Calculated properties

DFT-r2SCAN predicts that Al₃Fe₁₀Pd₁₇ (Cmm2, #35) has a bulk modulus of 172 GPa.
DFT-r2SCAN gives Ru₂Sc₁₀Sn₅ (Cm, #8) a bulk modulus of 77 GPa.
DFT-r2SCAN gives Be₂N₂Sr (I4/mcm, #140) a bulk modulus of 113 GPa.
r2SCAN+rVV10 gives H₅N₈O₂Re₃W₂ (Cm, #8) a bulk modulus of 153 GPa.